[r2SCAN meta-GGA] (141) orthorhombic Ge4Ni7 surface (Imm2, no. 44), top layer NiGe, then NiGe2 and, on the other side, top layer NiGe, then 4 Ni: averaged surface energy E_surf = 1.61 J m-2, tensile surface stress averaged over both faces and all in-plane directions = 1.9 N/m
[r²SCAN+rVV10] HgxTi1−xSe (x = 0.733) (F-43m, no. 216), configurationally random alloy (remark: The cell didn't keep the structure that is given, since its atoms moved up to 1.5 Å from their sites, so its values are those of a distorted form): volume per atom = 27.8 Å³ per atom
[HSE06 hybrid DFT] (110) orthorhombic Ag2S2SnTe surface (Cmc21, no. 36), top layer AgSnTeS, then Ag, from the bulk band edges: electron affinity = 4.66 eV
[r²SCAN+rVV10 with HSE06 band edges] cubic ordered Mg0.75Zn0.25Te (P-43m, no. 215), lithium dopant on a zinc site (Li(Zn)), defect formation energy minimized over growth conditions (remark: further charges may be stable): defect formation energy at the valence band maximum (q = +1) = 1.37 eV, defect formation energy at the valence band maximum (q = 0) = 0.98 eV, defect formation energy at the valence band maximum (q = -1) = 1.46 eV
[r²SCAN with HSE06 band edges] triclinic BaCa2O9Si3 (P-1, no. 2), lithium dopant on a calcium site (Li(Ca)), 2i site at (0.27, 0.22, 0.49) (remark: further charges may be stable): luminescence band width at 300 K for capture of an electron by the defect with charge 0 = 0.81 eV
[r²SCAN with HSE06 band edges] CaAs2O6 (P-31m), interstitial O: transition level (0/−2) above Ev = 4.69 eV, transition level (0/−2) below Ec = 1.02 eV
[HSE06 hybrid DFT] (10-11) trigonal Ba3O9Sc2W surface (P-3m1, no. 164), top layer BaO, then ScO2, from the bulk band edges: IP = 6.13 eV
[r²SCAN with HSE06 band edges] Ba3NF3 (P21/m), S on F's site, site 2e at 0.65 0.25 0.61 (remark: further charges may be stable): unpaired-electron count n_unp at a net charge of 0 = 1, unpaired-electron count n_unp at a net charge of -1 = 0.00